Simulation summary

Calculations on Ti2Rh2Ni2GaAl (P-4m2) with HSE06 yield a near-Fermi-level density of states (DOS, window half-width ≈ 0.4 eV) of 0.606 states/eV per atom. Calculations on potassium chromite (C2/m) with PBEsol yield a maximum local spin moment of 2.708 Bohr magnetons. Calculations on the (110) surface of Sr2AuN (P21/m) (8.9 Å film) with r2SCAN yield a VBM depth below vacuum of 2.1 eV. Calculations on Rh5Pt (P4/mmm) with optB86b-vdW yield a near-Fermi-level density of states (DOS, window half-width ≈ 0.2 eV) of 1.441 states/eV per atom. Calculations on Mg2MnIr5B2 (P4/mbm) with PBEsol+DMFT (remark: not the ground state) yield a maximum PM-phase persistent d-shell moment of 3.119 Bohr magnetons and a max. instantaneous d moment of 3.374 Bohr magnetons. With HSE06, we obtain for a (11-20) film of RbRuF6 (about 8 Å thick) an electron affinity (EA) of 6.2 eV. With N12, we obtain for SrNi2Ga2 (I4/mmm) (remark: doubtful: it includes the strain energy of another functional's geometry) a formation enthalpy of -0.4 eV per atom. With r²SCAN+rVV10, we obtain for a substitutional rhenium impurity at the nickel site in wolframite-type nickel(II) molybdate (1-in-4 replacement) (remark: not the ground state; doubtful: it includes the strain energy of another functional's geometry) a ΔE_sub of 1.1 eV. With PBEsol, we obtain for HfPdCu (I4mm) a cell volume per atom of 16 Å3/atom. Calculations on a CsRbTlSb(010) slab (Imm2) (6.2 Å slab) with TM yield a VBM depth below vacuum of 1.5 eV. With rVV10, we obtain for a 2D sheet of ZrSn2Se6 (R-3) (3 ML) (remark: doubtful: the cells may differ in a second way, such as a distortion that only some of them made, so their differences needn't come from the stated change) a cleavage energy of 0.4 J m-2. With BEEF-vdW, we obtain for a substitutional boron impurity at the aluminum site in yttrium monoaluminate (Pnma) (1-in-8 replacement) (remark: doubtful: it includes the strain energy of another functional's geometry) a ΔE_sub of 3.4 eV. With HISS, we obtain for a (10-10) surface slab of MgZrAl (thickness: approx. 14 Å, indexing: ordered cell, substitution: Si for outermost Al) (remark: doubtful: the average over energy may be far from the value at the Fermi level itself, and can even change the other way) a near-Fermi-level density of states (DOS, window half-width ≈ 0.2 eV) of 0.421 states/eV per atom. With PBEsol+D3(BJ), we obtain for a substitutional tin impurity at the arsenic site (site 2 of 3) in Ga6As5Sb (Pmm2) (1-in-20 replacement) (remark: doubtful: it includes the strain energy of another functional's geometry) a ΔE_sub of 1.2 eV. With HSEsol, we obtain for a Ti2TaZn6(10-10) slab (P6/mmm) (18.9 Å slab) (remark: doubtful: it includes the strain energy of another functional's geometry) a γ_surf of 1.9 J m-2. Calculations on a TiNi3Zn2(10-10) slab (P-3m1) (3.5 Å slab) with BEEF-vdW yield a near-Fermi-level density of states (DOS, window half-width ≈ 0.2 eV) of 0.587 states/eV per atom. Calculations on Hf substituting for Ti in 1T-TiSe2 (P-3m1) (25% Hf) with PBEsol+DMFT yield a maximum PM-phase persistent d-shell moment of 0.055 Bohr magnetons and a max. instantaneous d moment of 1.461 Bohr magnetons. Calculations on MoPd12Au3 (P4/mmm) with r2SCAN yield a cell length a of 3.941 angstrom and a cell length c of 15.84 angstrom. With optB88-vdW, we obtain for neutral antisite arsenic on the phosphorus sublattice in Ga3AlP2As2 (Fmm2) (32-atom cell, chemical potentials of the pure elements) (remark: doubtful: it includes the strain energy of another functional's geometry) a formation energy of 0.3 eV. With LDA, we obtain for a ZrTiC2(11-20) slab (R-3m) (4.8 Å slab) (remark: doubtful) a near-Fermi-level density of states (DOS, window half-width ≈ 0.2 eV) of 0.544 states/eV per atom. With HSE06, we obtain for an Ag2S3(100) slab (Fdd2) (12.0 Å slab) a calculated band-gap energy of 2.0 eV. Calculations on a Fe2Ni5(11-20) slab (R-3m) (3.7 Å slab) with PBEsol yield a γ_surf of 2.7 J m-2. With HSE06, we obtain for ZrTiAs2Te2 (Imm2) a near-Fermi-level density of states (DOS, window half-width ≈ 0.2 eV) of 0.075 states/eV per atom. Calculations on Mg3ZnC4N8 (C2) with r2SCAN yield a hole conductivity effective mass (directional harmonic mean) of 2.054 m0 and a mixing energy relative to ZnCN2 and MgCN2 in the I-42d structure of 1.051 meV per atom.